DFT results

TiMo2 (P63/mmc) by DFT-PBEsol → frequency of the lowest Γ-point optical mode (negative values denote imaginary frequencies) 99.07 1/cm
Cl$_{2}$HK (R$\bar{3}$m) by PET-OMat-S+D3(BJ) (machine-learned potential) → C11 12.88 GPa, C12 11.56 GPa, C13 11.57 GPa, C33 25.51 GPa, C44 -1.79 GPa
β-MgMoO$_{4}$ (C2/m), under uniaxial strain of +4.5% in the [100] direction, other dimensions fixed by SevenNet-l3i5 (machine-learned potential) → strain energy 11.21 meV/atom, uniaxial stress σ (positive in tension) 5.488 GPa
C$_{20}$H$_{8}$N$_{2}$S$_{4}$ (P2$_{1}$/c), at p = 2 GPa by HSE06+D3 → theoretical VBM–CBM gap 2.60 eV